rutile SnO2 [P42/mnm], F on O's site next to Zn on Sn's site, charge -1 by r2SCAN (remark: such values missed their lab check, which had only other elements) => initial-state Sn 3d binding-energy shift from the perfect crystal (one atom 2.5 Å from the defect's centre) -0.15 eV, initial-state Sn 3d binding-energy shift from the perfect crystal (one atom 3.0 Å from the defect's centre) 0.01 eV, initial-state Sn 3d binding-energy shift from the perfect crystal (one atom 4.0 Å from the defect's centre) -0.70 eV, initial-state Sn 3d binding-energy shift from the perfect crystal (one atom 4.1 Å from the defect's centre) -0.44 eV, initial-state Sn 3d binding-energy shift from the perfect crystal (one atom 4.6 Å from the defect's centre) -0.47 eV